Simulation summary

| Compound | Case | Functional | Remark | Energy relative to Ab Bc stacking [meV per unit cell] |
|---|---|---|---|---|
| a parallel bilayer of BN midway between Ab Bc and Ab Ca stacking | at -2% biaxial strain, sites lettered from the bottom, anions in capitals | HSE06-D3(BJ) on r2SCAN+rVV10 geometries | not checked against measurements; sensitive to the layer spacing, which this method didn't relax | 3.29 |